Computed values

| compound | symmetry | system | theory | remark | site energy at 0.0 Å from the fault center with 12 Al neighbors [eV] | site energy at 2.3 Å from the fault center with 12 Al neighbors [eV] | site energy at 4.7 Å from the fault center with 12 Al neighbors [eV] |
|---|---|---|---|---|---|---|---|
| Al3Sc (scandium trialuminide) | Pm-3m | Ru substituting for Sc at the (111) coherent twin boundary, mirror twin, relative to the corresponding bulk site | r2SCAN (VASP) | not checked against measurements; the reference site may not be converged; a lower structure may be missing | -0.068 | -0.246 | 0.036 |